DFT results

Task: estimate the r²SCAN result for UV₂N₂ [R3̄m].
Answer: largest site-resolved magnetic moment 1.09 μ_B, net magnetization 0.24 T, magnitude of the spin polarization at the Fermi level 20 % and FM stabilisation energy against the most favourable competing order -6 meV per magnetic atom

Task: estimate the r²SCAN+U result for β-VTeO4 [P21/c] (remark: the magnetic order is undecided).
Answer: largest site-resolved magnetic moment 0.70 μ_B, net magnetization 0.14 T and FM stabilisation energy against the most favourable competing order 0.0 meV per magnetic atom

Q: What does r²SCAN+rVV10 give for cesium hexachlororuthenate(IV) [I4/mmm]?
A: The largest site-resolved magnetic moment is 1.34 μ_B, the net magnetization is 0.00 T and the FM stabilisation energy against the most favourable competing order is -7 meV per magnetic atom.

Task: estimate the r²SCAN+rVV10 result for Li₂MnCl₄ [Cmmm].
Answer: largest site-resolved magnetic moment 4.42 μ_B, net magnetization 0.00 T and FM stabilisation energy against the most favourable competing order -4 meV per magnetic atom